DFT results

Task: estimate the DFT-r2SCAN result for boron replacing gallium adjacent to phosphorus replacing nitrogen in wurtzite gallium nitride in No. 186 (charge 0, Cs symmetry, local vibrational mode: the 2nd highest of 7) (remark: may lie within the host's longitudinal optical band).
Answer: share of the mode's kinetic energy (on the defect's B) 0.32, share of the mode's kinetic energy (on an N 1.65 Å from the defect's B) 0.18, share of the mode's kinetic energy (on an N 1.64 Å from the defect's B, the higher in share of 2 such) 0.06, share of the mode's kinetic energy (on an N 1.64 Å from the defect's B, the lower in share of 2 such) 0.06 and angle of the motion from the c axis (for the defect's B) 88 degrees

Task: estimate the DFT-r2SCAN result for indium replacing zinc adjacent to lithium replacing zinc in zinc-blende ZnSe (charge 0, Cs symmetry, local vibrational mode: the 2nd highest of 3).
Answer: share of the mode's kinetic energy (on the defect's Li) 0.94, share of the mode's kinetic energy (on a Se 2.46 Å from the defect's Li, the higher in share of 2 such) 0.03, share of the mode's kinetic energy (on a Se 2.46 Å from the defect's Li, the lower in share of 2 such) 0.03 and angle of the motion from a ⟨110⟩ direction (for the defect's Li) 4 degrees